(101)-oriented alpha-cristobalite SiO2 with 4.9 Q3 Si-OH surface sites per nm², band of the Si-O stretch of OH bonded to Si (mixed with the motion of the slab's own bonds; the higher in wavenumber of 2 such; one mode per cell) at the reacting site after the step O-H* + Mo(NtBu)2(NMe2)2 → O-Mo(NtBu)2(NMe2)* + HNMe2, in-plane cell area of 1.6 nm²
functional: GGA-PBEsol
remark: the product may have lower forms
average length of the stretching bonds: 1.626 Å

otherwise hydrogen-terminated Si(111) surface, band of the Si-H stretch of SiH bonded to three Si (one mode per cell) at the reacting site after the step GeH4(g) → GeH3* + H* (at two neighbouring top atoms (bare Si and bare Si)), in-plane cell area of 1.2 nm²
functional: r2SCAN+rVV10
remark: the product may have lower forms
average length of the stretching bonds: 1.495 Å
longitudinal interatomic force constant (Cartesian IFC) of the bond: 15.8 eV/Å²